Calculated properties

Ce_Sn-doped Zn2SnO4 (P4122) at 12.5% site fraction, 1.5×10²¹ Ce/cm³ (periodically doped with neutral impurities, r2SCAN cell parameters from before doping, excluding SOC) was studied in LAK on r²SCAN geometries (remark: not checked against measurements), where its computed mean energy of the Ce f level in the gap (above the valence band edge) equals 2.29 eV, its computed bottom of the Ce f level in the gap (above the valence band edge) equals 2.29 eV, its computed top of the Ce f level in the gap (above the valence band edge) equals 2.29 eV, its filling of the Ce f level in the gap equals 0.0 % and its share on Ce of the Ce f level in the gap equals 99 %.